Calculated properties

With rVV10, we obtain for α-germanium telluride (space group R3m, #160) an elastic modulus C$_{33}$ of 38.0 GPa, an elastic modulus C$_{44}$ of 22.8 GPa and an elastic modulus C$_{66}$ of 30.8 GPa. With r2SCAN + SOC, we obtain for VCrC (space group Fdd2, #43) a magnetocrystalline anisotropy coefficient of 0.11 MJ/m³ and a magnetocrystalline energy of 0.022 meV per magnetic atom. With r2SCAN + SOC, we obtain for V$_6$NS$_2$ (space group C2/m, #12) a magnetocrystalline anisotropy coefficient of 0.012 MJ/m³ and a magnetocrystalline energy of 0.0019 meV per magnetic atom. With DFT-r2SCAN, we obtain for iridium-193 Mössbauer spectra of Ti$_3$V$_3$Ir$_2$ (space group R32, #155) a ΔE$_Q$(Ir) of -0.12 mm/s, a main component V$_{zz}$ of the EFG tensor at Ir of -0.80 ×10²¹ V/m² and an EFG asymmetry parameter η at the Ir site of 0.00. Calculations on a N-on-O substitution ($\mathrm{N_{O}}$) in YAlO$_3$ (yttrium orthoaluminate) (space group Pnma, #62) (8d (0.21, 0.54, 0.71), at the defect's most favourable chemical potentials) with r2SCAN with HSE06 band edges (remark: further charges may be stable) yield an E$_{form}$ at the VBM (q = +2) of -0.33 eV and an E$_{form}$ at the VBM (q = +1) of 1.04 eV. Calculations on Ti$_4$VFe (space group C2/m, #12) with r2SCAN + SOC yield a μ$_{orb}$ of V (spins ∥ [0.35 0 1]) of -0.020 μB, a μ$_{orb}$ of Fe (spins ∥ [0.35 0 1]) of 0.025 μB and an orbital moment μ$_L$ of Fe for b-axis magnetisation of 0.028 μB. With r2SCAN with HSE06 band edges, we obtain for antisite Hg on the Sr sublattice ($\mathrm{Hg_{Sr}}$) in SrHg$_2$O$_2$Cl$_2$ (space group P2$_1$/c, #14) (at the chemical potentials of the host's decomposition phases) a formation energy for E$_F$ in the middle of the band gap of 1.02 eV. With r2SCAN + SOC, we obtain for Sr2CuCrO3S (space group P4/nmm) a magnetocrystalline anisotropy coefficient of -0.023 MJ/m³ and a magnetocrystalline energy of -0.017 meV per magnetic atom. Calculations on CoRh6Pt (space group P4/mmm) with r2SCAN + SOC yield an orbital moment of Co for c-axis magnetisation of 0.061 μB and an orbital moment μ$_L$ of Co for spins parallel to the a axis of 0.068 μB. Calculations on Ba2Mg(BO3)2 (space group R-3m) with DFT-r2SCAN yield a polaron-renormalised hole mass of 6.1 m_0. Calculations on Ba$_4$Te$_3$ (space group R$\bar{3}$m, #166) with r2SCAN+rVV10 yield a net magnetic moment μ of 0.00 Bohr magnetons per atom. With r2SCAN + SOC, we obtain for WFeB (space group Pnma, #62) a magnetocrystalline anisotropy coefficient of 3.12 MJ/m³ and a magnetocrystalline energy of 0.61 meV per magnetic atom. Calculations on iridium-193 Mössbauer spectra of EuIrAl$_4$Si$_2$ (space group P4/mmm, #123) with DFT-r2SCAN yield a ΔE$_Q$(Ir) of -0.05 mm/s, a main component V$_{zz}$ of the EFG tensor at Ir of -0.33 ×10²¹ V/m² and an EFG asymmetry parameter η at the Ir site of 0.00. With DFT-r2SCAN, we obtain for iridium-193 Mössbauer spectra of Y$_3$IrAl$_3$Sn$_2$ (space group P$\bar{6}$2m, #189) a ΔE$_Q$(Ir) of 0.15 mm/s, a main component V$_{zz}$ of the EFG tensor at Ir of 0.95 ×10²¹ V/m² and an EFG asymmetry parameter η at the Ir site of 0.00. With DFT-r2SCAN, we obtain for B2 MgPd a first (lowest) plasmon energy of 12.39 eV. With DFT-r2SCAN, we obtain for osmium-189 Mössbauer spectra of RaOsO$_3$ (space group P6$_3$/mmc, #194) an e²qQ for Os of 11.33 mm/s, a main component V$_{zz}$ of the EFG tensor at Os of 15.9 ×10²¹ V/m² and an EFG asymmetry parameter η at the Os site of 0.00.